DFT results

According to ωB97M-V//ωB97X-D3(BJ), gaseous ZrF(NMe2) (name: (dimethylamido)fluorozirconium) (remark: a ground state's spin is unsure) has a Zr 5s weight in the hole orbital created by vertical ionization of 59 %, a Zr 4d weight in the hole orbital created by vertical ionization of 31 %, a fraction of the vertically ionized orbital outside the occupied free-atom shells of 8 % and a r.m.s. radius of the orbital that loses an electron on vertical ionisation of 1.9 Å. At the ωB97M-V//ωB97X-D3(BJ) level, gaseous ZrS (name: zirconium monosulfide) (remark: a ground state's spin is unsure; spin-contaminated; not a one-electron transition, so may not be a spectrum's first strong band) shows a Zr 5s weight in the hole orbital created by vertical ionization of 60 %, a Zr 4d weight in the hole orbital created by vertical ionization of 36 %, a fraction of the vertically ionized orbital outside the occupied free-atom shells of 4 % and a r.m.s. radius of the orbital that loses an electron on vertical ionisation of 1.8 Å. At the ωB97M-V//ωB97X-D3(BJ) level, gaseous Zr(NEt2) (name: (diethylamido)zirconium) (remark: a ground state's spin is unsure) shows a Zr 5s weight in the hole orbital created by vertical ionization of 86 %, a Zr 4d weight in the hole orbital created by vertical ionization of 9 % and a r.m.s. radius of the orbital that loses an electron on vertical ionisation of 2.1 Å.